InGaZnO4 in a low-density amorphous state at 4.75 g/cm³, In atom (bonded to 5 O; 3.90 Å from the defect) at an O vacancy holding two H (charge +2; as one H on metal and a hydroxyl; the missing O was bonded to 2 In, 1 Ga and 1 Zn; nearest metals Zn at 2.0 Å, Ga at 2.1 Å, In at 2.6 Å, In at 2.7 Å and Ga at 3.3 Å) by LAK on r2SCAN geometries (remark: such values missed their lab check, which had only other elements; a learned potential made the glass; the sign means little, as η is near 1) => quadrupole coupling C_Q of ¹¹⁵In -174 MHz
clean Ru(0001) surface, C atom (in C3H9Si; bonded to 3 H and Si, and to Ru of the surface; one of 2 alike) of reacted SiHMe3 (split into C3H9Si (on Ru) and H (on Ru)), at a coverage of 0.99/nm² by r2SCAN ΔSCF on r2SCAN+rVV10 geometries (remark: its lab check passed, but had no case like this; other products may be lower) => core-level C 1s binding energy (from the Fermi level, calibrated to one measured line) 283.62 eV